Calculated properties

PBEsol predicts that Tl5HgNb2S8 in No. 5 (middle pair) has a shortest Hg–Hg distance of 5.524 Å.
r²SCAN gives Hf3Nb6Al5Hg in No. 26 (far pair) a shortest Hg–Hg distance of 4.016 Å.